According to PBEsol ΔSCF on r²SCAN geometries, an O atom (bonded to 3 Hf at 2.12 to 2.42 Å and 1 Ti at 2.14 Å; 2.5 Å from the defect's centre; 2.2 Å into the amorphous HfO2 from the electrode's outer plane) at an O vacancy (4.3 Å into the amorphous HfO2 from the electrode's outer plane) in a stack of amorphous HfO2 between TiN(001) electrodes (remark: atoms' shifts narrowly missed their lab check; one small model of the interface; the stack has a lower, rebuilt form; the oxide's binding energies are probably too high) has a Fermi-level-referenced O 1s binding energy (calibrated with one measured line) of 531.03 eV.
According to ωB97M-V//PBE0-D3(BJ), the gas-phase reaction Ti(nBu)Cl3 → TiHCl3 + C4H8 (C4H8: 1-butene) (remark: not checked against measurements) has a ΔH_rxn at 298 K of 137.1 kJ/mol, a ΔrG (298 K, 1 bar) of 88 kJ/mol, a ΔrG (500 K, 1 bar) of 52 kJ/mol and a ΔrG (700 K, 1 bar) of 16 kJ/mol.
According to r²SCAN, an O atom (bonded to 1 In and 2 Zn; 3.47 Å from the defect) at interstitial H (charge +1; as a hydroxyl; nearest metals Zn at 2.4 Å, In at 2.5 Å, In at 2.7 Å, In at 2.7 Å and Zn at 3.6 Å) in low-density amorphous InGaZnO4 (5.24 g/cm³) (remark: such values missed their lab check; a learned potential made the glass) has a ¹⁷O quadrupole coupling C_Q (eQV_zz/h) of 5.42 MHz and an asymmetry parameter η of the electric field gradient tensor of 0.55.
At the scalar-relativistic PBE0 level, the Ne + La system (two neutral atoms in free space) (energies in the center-of-mass system, collision at zero impact parameter, lowest state found) (remark: not checked against measurements) shows a r_min at 1 eV of 2.182 Å, a r_min at 3 eV of 1.899 Å, a r_min at 10 eV of 1.576 Å, a r_min at 30 eV of 1.272 Å, a r_min at 100 eV of 0.970 Å and a r_min at 300 eV of 0.744 Å.